Calculated properties

1. Si dangling bond (backed by three Si) with N in place of the Si near the interface of SiO2 on Si0.75Ge0.25(001) strained to Si, 0.8 angstroms inside the Si0.75Ge0.25 from interface 2: TASK (remark: one site in one model; one charge is only metastable; the same calculation in HSE06 missed its lab check) (0/-1) charge transition level above the VBM of Si0.75Ge0.25 0.99 eV, (-1/-2) charge transition level above the VBM of Si0.75Ge0.25 1.22 eV
2. Ge vacancy near the interface of HfO2/SiO2 on Si0.75Ge0.25(001) pseudomorphically strained to Si, 1.7 Å toward the Si0.75Ge0.25 interior from interface 4, at the lower (001) face of Si0.75Ge0.25 against SiO2, 4 Si neighbour shell: HSE06 hybrid DFT (remark: one site in one model; one charge is only metastable; the defect moves or rebonds away from this site; includes a wider rearrangement of the stack; this method missed its lab check) (-1/-2) charge transition level above the VBM of Si0.75Ge0.25 1.20 eV, CTL (-1/-2) depth below the Si0.75Ge0.25 CBM -0.29 eV, (-1/-2) charge transition level above the a-HfO2 VBM 4.70 eV, trap depth below the conduction band of amorphous HfO2, -1/-2 transition 0.85 eV, (-1/-2) charge transition level above the a-SiO2 VBM 5.27 eV, trap depth below the conduction band of amorphous SiO2, -1/-2 transition 2.20 eV
3. V_Si near the interface of coherently strained Si on Si0.75Ge0.25(001), site with 4 bonded Si neighbours, 7.4 Å into Si from interface 1: HSE06 hybrid DFT (remark: one site in one model; one charge is only metastable; this method missed its lab check) (+2/+1) charge transition level above the VBM of Si0.75Ge0.25 -0.13 eV, CTL (+2/+1) depth below the Si0.75Ge0.25 CBM 1.14 eV, E(+2/+1) − EV, with EV of Si 0.03 eV, trap depth below the Si conduction band, +2/+1 transition 0.95 eV, (+1/0) charge transition level above the VBM of Si0.75Ge0.25 -0.05 eV, CTL (+1/0) depth below the Si0.75Ge0.25 CBM 1.06 eV